1. Ag5Ti2F13 (C2/m, #12): PET-MAD-S 1.6 (machine-learned potential) K_0 62 GPa